Computed values

| Compound | Symmetry | System | Theory | Remark | Result |
|---|---|---|---|---|---|
| Na2HfO3 (131) | C2/m, No. 12 | - | r2SCAN meta-GGA | - | E_surf 0.87 J/m² |
| Cs8NiPt3As8 (100) | C2/m, No. 12 | slab: large | the study of adsorption in HSE06+D4 (starting from r²SCAN's structures) | - | ΔE_ads(CO) at the HSE06-D4 level -0.69 eV |
| Cd3BeS4 | I-42m, No. 121 | - | r2SCAN meta-GGA | - | enthalpy of formation -0.88 eV per atom |
| Li2MgSiTe3Se | Pc | - | r2SCAN meta-GGA | - | mean atomic volume 29.1 Å³ per atom |
| Cs2Rb2BaSrTh2O8 | C2/m | - | r2SCAN meta-GGA | - | enthalpy of formation -2.77 eV per atom |
| Co3Pt (001) | P2/m, No. 10 | slab: large | RPBE | - | RPBE-calculated oxygen adsorption energy ΔE_O* 0.95 eV |
| InAl2Sb3 | P-4m2, No. 115 | interstitial H | r²SCAN+rVV10, against HSE06's band edges | - | defect donor level below the conduction band edge 1.07 eV; acceptor energy level E_A measured from the top of the valence band 0.40 eV; deepest defect transition level, from the nearer of the VBM and CBM 0.40 eV; formation energy of interstitial H⁺ with the Fermi level at the valence band maximum 1.48 eV |
| MgCdAs4 | F222 | - | r2SCAN meta-GGA | - | crystal density 4.87 g/cm^3; E_hull (compound itself excluded from the hull) 25 meV/atom; cohesive energy of the solid 2.66 eV per atom |
| Ti2Co2SnTe (110) | I-42d, No. 122 | no spin | r2SCAN meta-GGA | - | E_surf 1.84 J/m² |
| Sr8MgAl3Nb4O24 | P4/m, No. 83 | - | r2SCAN meta-GGA | - | G 102 GPa; elastic modulus (E) 255 GPa |
| NaSr2SbTe | P4/nmm, No. 129 | - | r²SCAN+rVV10 | - | mean atomic volume 34.0 Å³ per atom |
| Li3Mg2Cr3Si4O16 | C2/m, No. 12 | neutral O vacancy, O-rich | r²SCAN+U | - | energy of formation 5.59 eV |
| LiMnAl2 | P4/mmm, No. 123 | - | r2SCAN meta-GGA | - | G 54 GPa; elastic modulus (E) 120 GPa |
| ZnGa6ON6 | P6_3, No. 173 | - | r2SCAN meta-GGA | - | mean atomic volume 11.5 Å³ per atom |
| Nb38WO40 | P4, No. 75 | neutral O vacancy | r2SCAN meta-GGA | - | change in net magnetic moment per vacancy 0.00 μ_B |
| LiCa4LaMg2S8 | C2/m, No. 12 | - | r2SCAN meta-GGA | - | net magnetic moment μ 0.00 μB per atom |
| PbMg2O4 | P4_122, No. 91 | - | HSE06 hybrid DFT | - | theoretical VBM–CBM gap 2.92 eV |
| PtAu2 | P-3m1, No. 164 | - | r2SCAN meta-GGA | - | bulk elastic modulus 191 GPa |
| Ba3Sr4Ge13 | P2_1/m, No. 11 | - | r2SCAN meta-GGA | - | enthalpy of formation -0.56 eV per atom |
| Sr39LaCu15CdO64 | P1 | - | r²SCAN+U | - | enthalpy of formation -2.32 eV per atom |
| Mg2FeMoN4 | Pc, No. 7 | - | r2SCAN meta-GGA | - | crystal density 4.26 g/cm^3; E_hull (compound itself excluded from the hull) 120 meV/atom; cohesive energy of the solid 4.80 eV per atom |
| Ni7Pt4 | P-1, No. 2 | - | r2SCAN meta-GGA | - | theoretical VBM–CBM gap 0.00 eV |
| Zr3ReN6 (110) | Cmc2_1, No. 36 | - | r2SCAN meta-GGA | - | E_surf 0.81 J/m² |
| LiCoPt2 | P4/mmm | neutral Co vacancy, Co-rich | r2SCAN meta-GGA | - | energy of formation 0.74 eV |
| BeV2O6 | C2, No. 5 | - | r²SCAN+U | the magnetic order is undecided | net magnetic moment μ 0.00 μB per atom |
| Ti5Ga2 (011) | Imma, No. 74 | - | DFT (PBEsol) | - | E_surf 2.09 J/m² |
| Bi7Se11 | R-3m | - | optB88-vdW | - | crystal density 7.26 g/cm^3; E_hull (compound itself excluded from the hull) 39 meV/atom; density of states at the Fermi level 0.29 per eV per atom |
| Co2TiGa | Fm-3m | - | r2SCAN meta-GGA | - | crystal density 7.94 g/cm^3; E_hull (compound itself excluded from the hull) -77 meV/atom; cohesive energy of the solid 4.75 eV per atom; density of states at the Fermi level 0.26 per eV per atom |
| Bi2Mo5O18 | C2, No. 5 | - | r²SCAN+rVV10 | - | mean atomic volume 15.5 Å³ per atom |
| Mn3Pd2 | Pmmm | - | RPBE | on (110) | potential of zero charge (RPBE) -0.57 V; areal double-layer capacitance C_dl from DFT-RPBE 22.8 μF/cm² |
| GaAlN2 (120) | Pna2_1, No. 33 | - | r²SCAN+rVV10 | - | IP 5.87 eV |
| CuBe2AlTe3Se | P1 | - | HSE06 hybrid DFT | - | theoretical lowest direct bandgap 2.30 eV; crystal density 5.07 g/cm^3; E_hull (compound itself excluded from the hull) 50 meV/atom |